Calculated properties

Within DFT (r2SCAN), BiSn3Ag4Ba2 (#115) is found to have a nearest-neighbour bond length d(Ag–Sn) of 2.76 Å, a nearest-neighbour bond length d(Ag–Bi) of 2.93 Å and a nearest-neighbour bond length d(Ba–Ag) of 3.70 Å.

Within r²SCAN+rVV10, GaZnCsAs2 (#12) is found to have a nearest-neighbour bond length d(Zn–As) of 2.47 Å, a nearest-neighbour bond length d(Ga–As) of 2.48 Å and a nearest-neighbour bond length d(Cs–As) of 3.61 Å.

Within DFT (r2SCAN), Fe2Pt8Au (C2/m) is found to have a nearest-neighbour bond length d(Fe–Pt) of 2.63 Å and a nearest-neighbour bond length d(Pt–Au) of 2.77 Å.

RbBe2InCl6 (C2/c) was studied in r²SCAN+rVV10, where its nearest-neighbour bond length d(Be–Cl) equals 1.92 Å, its nearest-neighbour bond length d(In–Cl) equals 3.09 Å and its nearest-neighbour bond length d(Rb–Cl) equals 3.23 Å.

Within DFT (r2SCAN), CuV3P6O24 (#146) is found to have a nearest-neighbour bond length d(P–O) of 1.50 Å, a nearest-neighbour bond length d(V–O) of 1.81 Å and a nearest-neighbour bond length d(Cu–O) of 1.94 Å.

Within DFT (r2SCAN), Zn3Ni4V (#123) is found to have a nearest-neighbour bond length d(Ni–Zn) of 2.49 Å and a nearest-neighbour bond length d(V–Ni) of 2.53 Å.

NiCaGe2 (#71) was studied in DFT (r2SCAN), where its nearest-neighbour bond length d(Ni–Ge) equals 2.38 Å and its nearest-neighbour bond length d(Ca–Ge) equals 2.92 Å.

Within r²SCAN+rVV10, Bi7La2O14 (#1) is found to have a nearest-neighbour bond length d(Bi–O) of 2.06 Å and a nearest-neighbour bond length d(La–O) of 2.32 Å.

Within r²SCAN+U, PbNi2GeO6 (R3) is found to have a nearest-neighbour bond length d(Ge–O) of 1.87 Å, a nearest-neighbour bond length d(Ni–O) of 2.01 Å and a nearest-neighbour bond length d(Pb–O) of 2.11 Å.

Within r²SCAN+U, CeSBr3 (#12) is found to have a minimum S–S interatomic distance of 1.98 Å and a nearest-neighbour bond length d(Ce–Br) of 2.83 Å.

AuCaBa2 (#99) was studied in DFT (r2SCAN), where its nearest-neighbour bond length d(Ca–Au) equals 3.15 Å, its nearest-neighbour bond length d(Ba–Au) equals 3.46 Å and its minimum Ba–Ba interatomic distance equals 3.92 Å.

Within r²SCAN+rVV10, NaSnICl2 (P21/m) is found to have a nearest-neighbour bond length d(Sn–Cl) of 2.59 Å, a nearest-neighbour bond length d(Na–Cl) of 2.72 Å and a nearest-neighbour bond length d(Sn–I) of 3.06 Å.

In2AgLa8 (#71) was studied in DFT (r2SCAN), where its nearest-neighbour bond length d(La–Ag) equals 3.09 Å, its minimum La–La interatomic distance equals 3.23 Å and its nearest-neighbour bond length d(La–In) equals 3.38 Å.

Fe3Co2Rh2 (R-3m) was studied in DFT (r2SCAN), where its minimum Fe–Fe interatomic distance equals 2.40 Å, its nearest-neighbour bond length d(Fe–Co) equals 2.49 Å and its nearest-neighbour bond length d(Fe–Rh) equals 2.54 Å.

YCuIn4 (Cmcm) was studied in DFT (r2SCAN), where its nearest-neighbour bond length d(Cu–In) equals 2.62 Å, its minimum In–In interatomic distance equals 2.99 Å and its nearest-neighbour bond length d(Y–In) equals 3.16 Å.

VW2Mn5B2 (P4/mbm) was studied in DFT (r2SCAN), where its nearest-neighbour bond length d(Mn–B) equals 2.07 Å, its nearest-neighbour bond length d(V–Mn) equals 2.42 Å and its nearest-neighbour bond length d(W–B) equals 2.46 Å.

C14H18O8 (#4) was studied in r²SCAN+rVV10, where its nearest-neighbour bond length d(C–H) equals 1.08 Å and its nearest-neighbour bond length d(C–O) equals 1.21 Å.

PtNi2Co (#25) was studied in DFT (r2SCAN), where its nearest-neighbour bond length d(Co–Ni) equals 2.39 Å, its minimum Ni–Ni interatomic distance equals 2.52 Å and its nearest-neighbour bond length d(Ni–Pt) equals 2.57 Å.

C13H15CuN3O6S (#2) was studied in r²SCAN+rVV10, where its nearest-neighbour bond length d(H–O) equals 0.97 Å, its nearest-neighbour bond length d(N–H) equals 1.02 Å, its nearest-neighbour bond length d(H–C) equals 1.08 Å, its nearest-neighbour bond length d(C–O) equals 1.24 Å, its nearest-neighbour bond length d(N–C) equals 1.33 Å and its nearest-neighbour bond length d(O–S) equals 1.46 Å.

Sm2BaSe4 (#62) was studied in r²SCAN+rVV10, where its nearest-neighbour bond length d(Sm–Se) equals 2.87 Å and its nearest-neighbour bond length d(Ba–Se) equals 3.33 Å.

Within r²SCAN+U, Ni2Mg5CuO8 (#123) is found to have a nearest-neighbour bond length d(Ni–O) of 2.07 Å, a nearest-neighbour bond length d(Mg–O) of 2.09 Å and a nearest-neighbour bond length d(Cu–O) of 2.10 Å.

Within DFT (r2SCAN), ScNiLa2Se5 (#36) is found to have a nearest-neighbour bond length d(Ni–Se) of 2.37 Å, a nearest-neighbour bond length d(Sc–Se) of 2.67 Å and a nearest-neighbour bond length d(La–Se) of 3.02 Å.

Ni5Al2 (Cccm) was studied in DFT (r2SCAN), where its minimum Ni–Ni interatomic distance equals 2.41 Å and its nearest-neighbour bond length d(Ni–Al) equals 2.43 Å.

CuTl2NaF8 (#2) was studied in r²SCAN+U, where its nearest-neighbour bond length d(Cu–F) equals 1.87 Å, its nearest-neighbour bond length d(Na–F) equals 2.20 Å and its nearest-neighbour bond length d(Tl–F) equals 2.26 Å.

Ag2ZnGa3 (Pmm2) was studied in DFT (r2SCAN), where its nearest-neighbour bond length d(Zn–Ga) equals 2.64 Å, its minimum Ga–Ga interatomic distance equals 2.68 Å, its nearest-neighbour bond length d(Ag–Zn) equals 2.77 Å and its nearest-neighbour bond length d(Ag–Ga) equals 2.78 Å.

Within r²SCAN+rVV10, PrLaBr5 (#11) is found to have a nearest-neighbour bond length d(Pr–Br) of 2.99 Å and a nearest-neighbour bond length d(La–Br) of 3.04 Å.

Within r²SCAN+rVV10, Mo2CrSe4S2 (#7) is found to have a nearest-neighbour bond length d(Cr–S) of 2.36 Å and a nearest-neighbour bond length d(Mo–Se) of 2.52 Å.

Au3RhMg4 (#123) was studied in DFT (r2SCAN), where its nearest-neighbour bond length d(Mg–Rh) equals 2.69 Å and its nearest-neighbour bond length d(Mg–Au) equals 2.82 Å.

Within r²SCAN+rVV10, Cs3Br2Cl (#71) is found to have a nearest-neighbour bond length d(Cs–Cl) of 3.48 Å and a nearest-neighbour bond length d(Cs–Br) of 3.57 Å.

Ga4CuSr (#63) was studied in DFT (r2SCAN), where its nearest-neighbour bond length d(Cu–Ga) equals 2.42 Å, its minimum Ga–Ga interatomic distance equals 2.62 Å and its nearest-neighbour bond length d(Sr–Ga) equals 3.04 Å.

Within r²SCAN+rVV10, AgTeSeCl (#14) is found to have a nearest-neighbour bond length d(Ag–Cl) of 2.55 Å and a nearest-neighbour bond length d(Te–Se) of 2.57 Å.

Cu4EuCeSi4 (#123) was studied in DFT (r2SCAN), where its minimum Si–Si interatomic distance equals 2.39 Å, its nearest-neighbour bond length d(Cu–Si) equals 2.40 Å, its nearest-neighbour bond length d(Ce–Si) equals 3.12 Å and its nearest-neighbour bond length d(Eu–Si) equals 3.12 Å.